DFT results

Compound & Space group & System & Functional & Remark & Result & measured \\
\hline
ordered Hf$_{0.5}$Zr$_{0.5}$CuSn$_{2}$ & P4mm & - & SOGGA & - & DOS near E$_{F}$ (about ±0.4 eV) 0.416 states/eV per atom & - \\
S$_{4}$SnW & Pmmn & isolated sheet, 3 layers & DFT (LDA) & - & DOS near E$_{F}$ (about ±0.2 eV) 0.339 states/eV per atom & - \\
LaRh$_{2}$Zn$_{5}$(0 1 0) surface & Immm & 7.5 Å film & DFT-HSE06 & - & calculated energy band gap 0.00 eV & - \\
Hf$_{5}$MoN$_{6}$ & P-62m & - & DFT-HSE06 & - & DOS near E$_{F}$ (about ±0.4 eV) 0.252 states/eV per atom & - \\
C$_{3}$HfTaV(1 1 0) surface & I4mm & 6.6 Å film & SOGGA & doubtful: it includes the strain energy of another functional's geometry & surface energy σ 1.64 J/m2 & - \\
Ca$_{3}$STe$_{2}$ & P6$_{3}$/mmc & - & PET-OMat-S (machine-learned potential) & - & bulk modulus B$_{0}$ 41 GPa & - \\
MgRhY(10-10) surface & P-62m & 18.8 Å film & r²SCAN+SOC & - & DOS near E$_{F}$ (about ±0.2 eV) 0.493 states/eV per atom & - \\
C$_{5}$TaWZr$_{3}$ & Cm & neutral zirconium monovacancy (V$_{Zr}$) (site 2 of 3), 30-atom cell & DFT-r2SCAN & - & DOS near E$_{F}$ (about ±0.4 eV) 0.302 states/eV per atom & - \\
ordered Cd$_{0.5}$Zn$_{0.5}$S$_{0.75}$Se$_{0.25}$ & Cm & - & DFT-PBEsol & - & speed of sound (shear waves, polycrystal) 2.166 km s⁻¹; Debye temperature derived from elastic moduli 256.0 K & - \\
Al$_{6}$CuLa$_{2}$Si$_{4}$(10-11) surface & R-3m & 7.2 Å film & DFT-HSE06 & - & E$_{vac}$ − E$_{F}$ 3.51 eV & - \\
FePd$_{7}$ & Fm-3m & neutral antisite iron on the palladium sublattice (Fe$_{Pd}$) (next to 12 Pd), 32-atom cell, Fe-rich & N12 & doubtful: it includes the strain energy of another functional's geometry & E$_{form}$ -0.46 eV & - \\
WC-type MoN & P-6m2 & antimony at the molybdenum position (Sb$_{Mo}$), 5.56% Sb & DFT-PBEsol & - & DOS near E$_{F}$ (about ±0.4 eV) 0.528 states/eV per atom & - \\
MoN$_{2}$Ti$_{2}$Zr & P2/m & - & HSEsol & - & DOS near E$_{F}$ (about ±0.4 eV) 0.308 states/eV per atom & - \\
SnTa$_{3}$V$_{4}$ & P4/mmm & - & DFT-HSE06 & - & DOS near E$_{F}$ (about ±0.4 eV) 0.809 states/eV per atom & - \\
chalcopyrite As$_{2}$CdSi & - & nitrogen at the arsenic position (N$_{As}$), 1 in 16 & DFT-PBEsol & - & ΔE$_{sub}$ 0.01 eV & - \\
ordered TaSe$_{0.25}$S$_{1.75}$ & Pm & - & vdW-DF-cx & doubtful: it includes the strain energy of another functional's geometry & enthalpy of mixing ΔH$_{mix}$ from the R3m end members TaSe$_{2}$ and TaS$_{2}$ 1.737 meV/atom & - \\
Ga$_{2}$O$_{4}$Zn spinel & - & - & r²SCAN0 & - & calculated energy band gap 5.48 eV & - \\
I$_{2}$S$_{2}$Zr & P-1 & isolated sheet, 1 layer & HSE06+D3 & - & calculated energy band gap 2.42 eV & - \\
Cd$_{2}$HgTe$_{3}$ & Pmn2$_{1}$ & indium at the cadmium position (In$_{Cd}$) (site 1 of 2), 1 in 8 & DFT-HSE06 & - & calculated widest DOS gap near the Fermi level E$_{F}$ 0.459 eV; calculated occupied-unoccupied gap 0.000 eV & - \\
MoNTa & P4/nmm & magnesium at the molybdenum position (Mg$_{Mo}$), 1 in 8 & DFT-r2SCAN & - & DOS near E$_{F}$ (about ±0.4 eV) 0.318 states/eV per atom & - \\
Ag$_{7}$Sn & Fm-3m & germanium at the tin position (Ge$_{Sn}$), 1 in 4 & mBEEF & doubtful & DOS near E$_{F}$ (about ±0.4 eV) 0.284 states/eV per atom & - \\
LaMg$_{2}$Pd & Cmcm & aluminum at the magnesium position (Al$_{Mg}$), 1 in 12 & optB88-vdW & doubtful: it includes the strain energy of another functional's geometry & ΔE$_{sub}$ -0.41 eV & - \\
PtSe$_{3}$TaTe & Cm & isolated sheet, 1 layer & rVV10 & - & cleaving energy 0.46 J/m2 & - \\
CdFrI$_{3}$(0 0 1) surface & C2/m & 6.1 Å film & DFT-r2SCAN & - & ionization energy 6.26 eV & - \\
Mo$_{4}$W$_{5}$(1 0 0) surface & I4/mmm & 14.1 Å film & DFT-r2SCAN & - & DOS near E$_{F}$ (about ±0.2 eV) 0.784 states/eV per atom & - \\
kullerudite (NiSe$_{2}$) & - & - & PET-OMat-S (machine-learned potential) & - & formation energy from the elements -0.25 eV atom⁻¹ & NiSe2 (Pa-3): formation enthalpy = -115.5 kJ/mol (298.15 K, direct reaction calorimetry) \\
As$_{4}$BaGa$_{2}$MgSr & Cm & - & AM05 & - & DOS near E$_{F}$ (about ±0.4 eV) 0.159 states/eV per atom & - \\
CoFe$_{2}$Ga & P4/mmm & neutral nitrogen interstitial (N$_{i}$), 32-atom cell & HISS & - & total magnetization of the cell 60.46 μB; largest on-site spin moment 3.151 μB & - \\
bixbyite La$_{2}$O$_{3}$ & - & molybdenum at the lanthanum position (Mo$_{La}$) (site 1 of 2), 1 in 16 & DFT-r2SCAN & doubtful & largest on-site spin moment 2.039 μB & - \\
C$_{3}$Si$_{2}$W(1 0 0) surface & I-4m2 & 4.7 Å film & DFT-r2SCAN & - & average nearest-neighbor distance ⟨d$_{NN}$⟩ 1.851 angstrom; film thickness t from the outermost nuclear positions 3.302 angstrom; smallest interatomic separation 1.775 angstrom & - \\
IrRh & Pmmn & neutral rhodium monovacancy (V$_{Rh}$), 32-atom cell, Ir-rich & DFT-r2SCAN & - & E$_{form}$ 1.69 eV & - \\
Nb3VO10 & P1 & - & PET-OMAD-S (machine-learned potential) & - & V/N 13.4 Å3/atom & - \\